Simulation summary

vdW-DF2 run on CaGe2Zn2 [I4/mmm, no. 139] finished: N(E) within ~0.2 eV of EF = 0.375 states/eV per atom